DFT results

We ran r2SCAN+D3(BJ) on Bi4SSe3Te2 [R3m] and found that its CBM effective mass is 0.17 m_0. When PbCd3Se3S [Cm] is calculated with LAK, the CBM effective mass is 0.69 m_0. We ran BLYP on NaAgCaSnS4 [I-4] and found that its CBM effective mass is 0.39 m_0. We ran r2SCAN on Ag2GeTeO6 [R3] and found that its CBM effective mass is 0.27 m_0. When Zn3STe2 [C222] is calculated with PBEsol, the CBM effective mass is 0.07 m_0. When AlSn3C3N [Pm] is calculated with TASK, the CBM effective mass is 0.18 m_0. When Hg2CuSbS4 [I-42m] is calculated with PBEsol, the CBM effective mass is 0.45 m_0. We ran PBEsol on Ga3AlP2Sb2 [Cmm2] (remark: doubtful: the gap is so narrow that the bands may be inverted) and found that its CBM effective mass is 0.06 m_0. We ran WC on SrSnO2 [Pmmn] (remark: doubtful) and found that its CBM effective mass is 0.76 m_0. When ScGaAlN3 [P3m1] is calculated with LDA, the CBM effective mass is 0.45 m_0. When BaSrNBr [R3m] is calculated with r2SCAN, the CBM effective mass is 0.67 m_0. We ran OFR2 on GaAlB2As4 [Amm2] (remark: doubtful) and found that its CBM effective mass is 0.23 m_0. We ran r2SCAN on HfSn5Se12 [C2] and found that its CBM effective mass is 0.44 m_0. When Cs2HgPbCl6 [Fm-3m] is calculated with PBEsol, the CBM effective mass is 0.27 m_0. When Ag2GeCdCl6 [R3] is calculated with r2SCAN, the CBM effective mass is 0.85 m_0. When RbNaLi2Te2 [P4mm] is calculated with PBEsol+SOC, the CBM effective mass is 0.23 m_0.